Computed values

Task: estimate the r2SCAN+rVV10 result for a shorted capacitor of polar (Pca21) Hf0.5Zr0.5O2 (111) between Ru(0001) electrodes (6 cation planes thick, ordered alloy, hcp Ru strained to fit the film, abrupt single-domain model, polarization counted from cubic fluorite, with 1 O added for each outermost cation at its top interface, polarized away from the top interface) (remark: not checked against measurements).
Answer: shift of the top interface's electron barrier from the stoichiometric interface's 0.84 eV

Q: What does r2SCAN+rVV10 give for a shorted capacitor of polar (Pca21) Hf0.5Zr0.5O2 (001) between W(110) electrodes (8 cation planes thick, ordered alloy, bcc W strained to fit the film, abrupt single-domain model, polarization counted from cubic fluorite, with Y in place of all the outermost cations and 1/2 O removed for each outermost cation at its top interface, polarized away from the top interface) (remark: not checked against measurements)?
A: The shift of the top interface's electron barrier from the stoichiometric interface's is 0.98 eV.

Q: What does RPBE on r2SCAN+rVV10 geometries give for a ferroelectric Pca2_1 Hf0.5Zr0.5O2(001) film sandwiched between Mo(110) electrodes under short-circuit conditions (abrupt-interface single-domain slab with 8 cation planes, ordered cation arrangement, film lattice imposed in plane on bcc Mo, zero of polarization at cubic fluorite, 1/2 O inserted at the top interface per topmost cation, P toward the top electrode) (remark: not checked against measurements)?
A: The shift of the top interface's electron barrier from the stoichiometric interface's is 0.09 eV.